Calculated properties

DFT (PBEsol) predicts that vacancy-mediated Mg diffusion on the La sublattice in hexagonal lanthanum sesquioxide (path: the lowest for long-range travel within one plane, charge -4) (remark: the pair may not be bound; not checked against measurements) has an activation barrier for hopping of 1.52 eV. HSE06 on r2SCAN geometries gives an O atom (bonded to 3 In and 1 Zn; 3.01 Å from the defect) at an O vacancy (charge +2; the missing O was bonded to 3 In; nearest metals In at 2.3 Å, In at 2.6 Å, In at 2.7 Å, Ga at 2.8 Å and Ga at 3.1 Å) in a-InGaZnO₄ model prepared by cooling at 3 K/ps (remark: such values missed their lab check; a learned potential made the glass) an oxygen-17 quadrupolar coupling C_Q of -3.06 MHz. ωB97X-D3(BJ) gives gaseous Mo(CO)(NH3) (name: ammine(carbonyl)molybdenum) a Mo partial atomic charge (Hirshfeld) of 0.10 e, a sum of Hirshfeld atomic charges over the CO ligand of -0.31 e, a Hirshfeld partial charge of the ammonia ligand of 0.22 e, a net Hirshfeld spin population at the Mo site of 3.87, a sum of Hirshfeld spin populations on C and O of the carbonyl ligand of 0.03 and an ammine ligand spin population (Hirshfeld) of 0.10. HSE06 on r2SCAN+rVV10 geometries gives polar orthorhombic (Pca21) Hf0.5Zr0.5O2 with Al on 6.25% of the cation sites and Ta on 6.25% of the cation sites (stress-free, one quasi-random Hf14Zr14Al2Ta2O64 cell, uniform polarization reversal through the tetragonal structure) (remark: the tetragonal structure is distorted) a calculated band gap (at the transition state) of 5.4 eV. r2SCAN+rVV10 predicts that the reaction C5H15N2Si* + H* → CH4 + C4H12N2Si* at a full inhibitor layer of tris(dimethylamino)(methyl)silane (bound by SiMe(NMe2)3 + H* → SiC5H15N2* + C2H7N; 1.8 per nm²) on amorphous Al₂O₃ surface with an OH density of 7.2 nm⁻² (surface cell area 1.11 nm²) (remark: one patch of a glass that a learned potential made; the slab has a lower form) has a dTS(H–C) of the bond formed in the reaction of 1.25 angstrom, a dTS(Si–C) of the bond cleaved in the reaction of 2.12 angstrom, a dTS(O–H) of the bond cleaved in the reaction of 1.46 angstrom and a minimum possible magnitude of the transition state's imaginary frequency of 596 cm^-1. ωB97M-V//ωB97X-D3(BJ) gives the gas-phase dissociative electron attachment e⁻ + i-C3F7 → CF3CCF3⁻ + F (parent molecule: heptafluoroisopropyl radical) (remark: not checked against measurements) a minimum energy thermochemically required for the reaction at 0 K of 2.07 eV. r2SCAN meta-GGA gives a C–C defect pair (C_O–C_O) in monoclinic hafnium(IV) oxide (most stable geometry for each charge state) (remark: not checked against measurements) a relaxation volume in charge state +2 with the Fermi level at the valence band maximum of 2.9 Å³, a relaxation volume for q = +2, EF at the CBM of 4.6 Å³, a slope of defect formation energy vs. (001) biaxial tensile strain, charge state +2, Fermi level at VBM of -78 meV/% and a rate of change of formation energy with axial tensile strain, stress applied along [100] only, charge +2, electron chemical potential at the valence band maximum of -10 meV/%. LAK + Landauer transport gives Ag at the interface of a Σ13 (320)[001] symmetric tilt bicrystal of fcc Cu (on Cu sites, solute coverage 4.34 atoms/nm²) (remark: the same calculation in r2SCAN missed its lab check on pure metals' clean boundaries; may not be converged) a ΔRA relative to the clean boundary of 0.062 fΩ m², an AR of 0.182 fΩ m², a mean electron reflectance of 17.5 % and a G/A (Landauer) of 0.9589 ×10¹⁵ S/m². r2SCAN meta-GGA gives a Mg-on-Si substitution in 4H-carborundum (P6₃mc, hexagonal) (at the k site of Si, total magnetic moment 2 μ_B for q = 0 and 1 μ_B for q = -1) a ΔQ in the one-dimensional configuration coordinate diagram (0/-1) of 0.66 amu^½ Å and a max. atomic displacement, 0/-1 of 0.05 angstrom. harmonic transition-state theory on r2SCAN+rVV10//rev-vdW-DF2 gives H₂* ⟶ 2 H* on CoSi₂(111) with Si termination (remark: the same calculation in rev-vdW-DF2 missed its lab check on barriers; the saddle is mainly another motion than the bond's breaking) a lg(k_fwd/s⁻¹) at 200 °C of 6.6, a lg(k_fwd/s⁻¹) at 300 °C of 7.4, a lg(k_fwd/s⁻¹) at 400 °C of 7.9, a log10 of the reverse rate coefficient in s⁻¹ per surface site at 300 °C, for unit coverages of the reacting species of 2.6 and a base-10 logarithm of the reactive sticking coefficient at 300 °C of -3.9. r2SCAN meta-GGA gives an extra gallium atom in a bond-switched, ordinary-density glassy SiO₂ model (charge q = +1, EF − E_VBM = Eg/2, mean of the per-cell minimum-energy sites) (remark: not checked against measurements; the glass is a bond-switching model) an E_sol (ref. bulk Ga) of 1.00 eV and a solution energy relative to a free Ga atom of -1.84 eV. r2SCAN+rVV10 predicts that one Zn atom on defect-free freestanding single-layer 1H-MoTe₂ (remark: not checked against measurements) has a cross-layer diffusion barrier starting at the landing site of 1.83 eV.